Calculations on a pair made of gallium-site boron and gallium-site calcium in wurtzite GaN (lowest-energy configuration for each charge state) with DFT-r2SCAN (remark: not checked against measurements) yield a lowest eigenvalue of the elastic dipole tensor in charge state 0 (positive for lattice expansion) of 0.9 eV, an intermediate principal elastic dipole component, charge 0 (sign convention: positive = expansive) of 1.6 eV and a largest principal value of the elastic dipole tensor in charge state 0 (positive for lattice expansion) of 14.7 eV.
With RPBE ΔSCF on r2SCAN+rVV10 geometries, we obtain for a Ti atom (bonded to 4 O, and to O of the surface) of intact adsorbed Ti(OMe)4 on Ir(111), with a quarter layer of O in fcc hollows (2×2) (coverage 0.98 per nm²) (remark: its lab check passed, but had no case like this; its calibration, in a metal, may not carry over; a bond of the surface opens; less sure for a transition metal in a compound) a Ti 2p3/2 core-level binding energy relative to E$_F$ (calibrated against one experimental peak) of 455.72 eV.
Calculations on F on S's site in free-standing monolayer MoS2 (2H) under 2% biaxial compression with DFT-HSE06 (remark: not checked against measurements) yield a neutral-defect formation energy versus F$_2$(g) and α-S of -0.42 eV.
With HSE06 on r2SCAN geometries, we obtain for an O atom (bonded to 2 In and 2 Zn at 2.02 to 2.19 Å) in a-InGaZnO (In:Ga:Zn = 1:1:4) (undefected host, quenched structure no. 6) (remark: such values missed their lab check; a learned potential made the glass; the sign means little, as η is near 1) an electric quadrupole coupling constant C_Q of the O-17 nucleus of 2.80 MHz.
With DFT-HSE06, we obtain for a single arsenic vacancy near the interface of fully strained In$_{0.5}$Ga$_{0.5}$P on (001)-oriented GaAs (4.9 Å from interface 1 on the GaAs side, site with 4 Ga neighbors) (remark: one site in one model; the defect moves or rebonds away from this site; not converged with the cell's size; this method missed its lab check; includes rebonding) a mass-weighted distortion ΔQ (-1/-3) of 21.2 amu^½ Å.
Calculations on a Si vacancy with 2 extra H atoms near the SiO$_2$/strained-Si$_{0.75}$Ge$_{0.25}$(001) interface, strained to Si (at a depth of 3.5 Å in the Si$_{0.75}$Ge$_{0.25}$ from interface 1) with DFT-HSE06 (remark: one site in one model; shallow levels aren't counted) yield a most stable defect charge state with the Fermi energy at the valence-band maximum of Si$_{0.75}$Ge$_{0.25}$ of 0.00 e and a stable charge state at the CBM of Si$_{0.75}$Ge$_{0.25}$ of -1 e.
Calculations on the reaction O-Ti(OEt)3* + H2O → O-Ti(OH)(OEt)2* + EtOH (co-reactant's ligand exchange; following O-H* + Ti(OEt)4 → O-Ti(OEt)3* + EtOH; the grafted Ti is bonded to one O and one OH of the surface) on hydroxylated anatase-phase TiO$_2$ (001), terminal OH site density 4.7 per nm² (surface supercell of 1.28 nm²) with ωB97M-V//r2SCAN+rVV10 (remark: not checked against measurements) yield an adsorption energy before reaction (negative if bound) of -0.55 eV, a reaction energy after desorption of the gaseous product, relative to the separated reactants of 0.25 eV, a reaction energy from separated reactants to adsorbed products, before desorption of -0.49 eV and an energy needed to release the adsorbed product into the gas phase of 0.74 eV.
Calculations on an O atom (neighbours Ga at 1.85 Å (which has 3 O), Zn at 1.97 Å (4 O), Zn at 2.02 Å (4 O), Zn at 2.26 Å (5 O); 2.92 Å from the defect) at an O vacancy with one H 3.4 Å away (charge 0; as H on metal; the missing O was bonded to 1 Ga and 3 Zn; the metals nearest to the vacant site are Ga at 1.6 Å, Zn at 1.9 Å, Zn at 2.4 Å, Zn at 2.5 Å and Zn at 3.3 Å) in amorphous Ga-Zn oxide (Ga:Zn = 1:5) with HSE06 on r2SCAN geometries (remark: a learned potential made the glass; the structure isn't a minimum in HSE06; this form is never the stable one in HSE06) yield an integrated s spin density within the atom's PAW sphere of 0.004 electrons and an on-site p spin magnetisation within the PAW radius of 0.073 electrons.
Calculations on a pair made of tin-site gallium and oxygen-site nitrogen in rutile SnO$_2$ (charge +4, C1 symmetry, local vibrational mode: the 2nd highest of 4 found about its light atoms, an asymmetric O-N-O stretch) with DFT-r2SCAN yield a kinetic energy distribution (KED) fraction for the N atom in the defect of 0.66, a mode kinetic energy fraction on O at 1.27 Å from the defect's N of 0.23, a mode kinetic energy fraction on O at 1.26 Å from the defect's N of 0.10 and an angle of the mode eigenvector to the crystallographic c axis at the defect's nitrogen atom of 46 degrees.
Calculations on the reaction Rh(cod)(Cp)* → Rh(Cp)* + cod* on Rh(111) precovered with 5.1 H per nm² (1.57 nm² cell, cod: 1,5-cyclooctadiene) with RPBE//rev-vdW-DF2 (remark: DFT didn't follow the whole path; the reactant is unbound in this method, so this means little) yield a barrier height from the adsorbed reactant to the transition state of 1.97 eV.
Calculations on the reaction Si-H + HBr → Si-Br + H2 of one molecule with one Si-H bond in a-Si:H with 10 at.% H (H$_{12}$Si$_{108}$ model) (at one 1.49 Å bond picked for a low transition state, with the attacked Si bonded to H at 1.49, Si at 2.37, Si at 2.42 and Si at 2.48 Å, and the leaving H to 1 Si, with the molecule beside it, before it reacts) with r2SCAN+rVV10 (remark: a learned potential made the glass) yield a QTAIM charge of the attacked Si center of 0.74 e, a partial charge (Bader) on the leaving H of -0.61 e, a Bader charge of the molecule-derived Br of -0.27 e and a Bader charge on the transferred H atom of 0.19 e.
Calculations on a pair made of zinc on a lattice site and interstitial fluorine in Si-I (net spin moment: 1 μB for charge 0, 0 μB for charge -1) with DFT-HSE06 yield a (0/−1) defect level above the top of the valence band of 0.45 eV and a (0/−1) defect level below the bottom of the conduction band of 0.70 eV.
Calculations on interstitial O next to interstitial O in cubic Y2O3 (space group Ia-3) (charge +1, spin 1/2, about C1 symmetry, nucleus: O with 4 Y at 2.21 to 2.33 Å, 2.88 Å from the atom with the most spin) with DFT-HSE06 yield an a$_{iso}$(¹⁷O) of -3.51 MHz, an electron–nuclear dipolar coupling constant T for ¹⁷O (A∥ = A$_{iso}$ + 2T) of -3.49 MHz, an e²qQ/h for ¹⁷O of -0.93 MHz, a η of 0.34, a N↑ − N↓ in the atom's Voronoi cell of 0.018 electrons and a PAW-sphere s spin population of the atom of 0.001 electrons.
With harmonic transition-state theory on r2SCAN+rVV10//rev-vdW-DF2, we obtain for the Ti(CH$_3$)Cl$_3$ + SiH$_3$ → Ti(CH$_3$)Cl$_2$ + SiH$_3$Cl reaction with all species adsorbed on Si/Ti-terminated Ti$_5$Si$_3$(0001) (remark: the same calculation in rev-vdW-DF2 missed its lab check on barriers; run without spin, with rev-vdW-DF2's change with spin added; the program warned about an electronic state; no saddle was found on the path) a log10 of the backward rate constant in site⁻¹ s⁻¹ at 300 °C and unit coverages of -0.3.
With DFT-r2SCAN, we obtain for W substituting for Ni at the Σ5 (210)[001] symmetric tilt grain boundary in fluorite NiSi2 (one solute atom per 1.30 nm²) (remark: not checked against measurements; the cut leaves faces that lie above the crystal's plain ones) a Rice-Wang change in work of separation per solute atom, solute left in its as-cleaved position (negative if embrittling) of 1.30 eV, a W$_{sep}$(segregated) − W$_{sep}$(clean), as-cleaved solute position of 0.16 J/m2 and a FS segregation energy of the solute from a substitutional site in bulk NiSi$_2$, solute remaining at the site exposed by cleavage (negative = bound) of -0.42 eV.
With G0W0@ωB97X-D3(BJ)//ωB97X-D3(BJ), we obtain for gaseous SnH2(tBu) (name: (tert-butyl)dihydridotin) (remark: not checked against measurements) a vertical ionization energy from occupied level 13 (counted from the HOMO, degenerate levels as one) of 18.2 eV, a vertical ionization energy from occupied level 14 (counted from the HOMO, degenerate levels as one) of 22.4 eV and a vertical ionization energy from occupied level 15 (counted from the HOMO, degenerate levels as one) of 25.3 eV.